Calculated properties

[r²SCAN] Pt3Ge [#148]: magnetic moment = 0.00 μB/atom
[RPBE] ZnGa11N12 [#157], (11-20) surface, slab: large: RPBE ΔE_ads(*F) = 0.15 eV
[r²SCAN] Sc4Zr4C7 [#139] (remark: the magnetic order is undecided): largest local moment = 0.04 μ_B, net magnetization = 0.06 T, magnitude of the spin polarization at the Fermi level = 2 %
[r²SCAN] HfTiBC [Cmcm], (010) surface: r2SCAN molecular adsorption energy of NH3 = -0.99 eV
[r2SCAN+U] NaFeAs2O7 [#5]: V/N = 12.3 Å³/atom
[r2SCAN+rVV10] RuGa2Sb6 [#2]: formation energy per atom = -0.11 eV per atom
[r2SCAN+rVV10] GaAlS3 [#150]: magnetic moment = 0.00 μB/atom
[HSE] Li4ZnGe2Te3S4 [#5]: calculated minimum vertical gap between the valence and conduction bands = 2.84 eV, calculated band gap with SOC = 2.52 eV